Simulation summary

SOGGA gives Y₂Li₂SiS₆ (space group #9) (remark: doubtful: it includes the strain energy of another functional's geometry) a formation enthalpy of -1.43 eV per atom. DFT (PBEsol) predicts that FeLi₂O₄ (space group #63) (remark: not the ground state) has a formation enthalpy of -1.46 eV per atom. r2SCAN meta-GGA gives ZnSnPb₂Te₄ (space group #12) (remark: doubtful: it includes the strain energy of another functional's geometry) a formation enthalpy of -0.34 eV per atom. r2SCAN meta-GGA gives corundum-type V2O3 (space group R-3c) a formation enthalpy of -2.68 eV per atom. In the lab, it shows a formation enthalpy of -1226 kJ/mol (298 K). DFT (PBEsol) gives Sn₃Pd₂U (space group #191) (remark: not the ground state) a formation enthalpy of -0.09 eV per atom. RPA@r2SCAN gives Pt₂NbCd (space group #123) a formation enthalpy of -0.59 eV per atom. HSE06 hybrid DFT gives SnZnCuAgSe₄ (space group #5) (ordered variant in C2) a formation enthalpy of -0.50 eV per atom. PET-OMat-S (machine-learned potential) gives AlHg₇ (space group #225) a formation enthalpy of 0.10 eV per atom. vdW-DF3-opt1 predicts that CuBiBaTe₃ (space group #63) has a formation enthalpy of -0.69 eV per atom. PET-OMAD-S (machine-learned potential) gives SnAg₂CaS₄ (space group #23) (remark: doubtful: it relaxed to a cell whose proportions differ from the given one's by over 8%) a formation enthalpy of -0.68 eV per atom. SevenNet-0 (machine-learned potential) gives Mg2Hg2S3Se (space group C2/m) a formation enthalpy of -0.68 eV per atom. PET-OMat-S (machine-learned potential) gives InFe₆Sb (space group #123) a formation enthalpy of 0.14 eV per atom. PET-OMat-S (machine-learned potential) predicts that V₅C₆ (space group #65) has a formation enthalpy of 0.20 eV per atom. r2SCAN+D3(BJ) gives GeSi₄C₄Sn (space group #82) a formation enthalpy of 0.10 eV per atom. WC predicts that β-gallium(III) oxide (remark: doubtful: it includes the strain energy of another functional's geometry) has a formation enthalpy of -1.86 eV per atom. In the lab, it shows a formation enthalpy of -1089.8 kJ/mol (298 K). r2SCAN meta-GGA gives ScHfTaO6 (space group P-31c) a formation enthalpy of -3.54 eV per atom. DFT-LDA gives C6H8N2O4 (space group P21/c) (remark: doubtful: it includes the strain energy of another functional's geometry) a formation enthalpy of -0.59 eV per atom. rVV10 predicts that C₆H₇NO₃ (space group #11) has a formation enthalpy of -0.35 eV per atom. PET-OMAD-S (machine-learned potential) predicts that SrScS2 (space group R-3m) has a formation enthalpy of -2.05 eV per atom. SevenNet-0 (machine-learned potential) gives Bi₂SrSe₆ (space group #162) a formation enthalpy of -0.50 eV per atom. HSE06 hybrid DFT gives SnSr₆O₈ (space group #225) a formation enthalpy of -2.63 eV per atom. DFT-LDA predicts that Ta₂Ba₃NaO₉ (space group #164) (remark: doubtful: it includes the strain energy of another functional's geometry) has a formation enthalpy of -3.24 eV per atom. DFT (PBEsol) predicts that FrK2Au3Sb2 (space group R-3m) has a formation enthalpy of -0.42 eV per atom. PET-OMat-S (machine-learned potential) gives AgCo₄Nb₃ (space group #156) a formation enthalpy of 0.30 eV per atom.